Computed values

* monoclinic Po3Se4 [C2/c, monoclinic]: r2SCAN+rVV10, from the Fermi surface average plasma frequency 3.70 eV
* cubic ordered Ga0.25Al0.75N [P-43m, cubic]: r2SCAN bulk modulus 207 GPa
* IrAl4 [C2/m]: r2SCAN bulk modulus 129 GPa
* triclinic Li2Cd3GeTe4S2 [P1, triclinic]: r2SCAN calculated band-gap energy 1.18 eV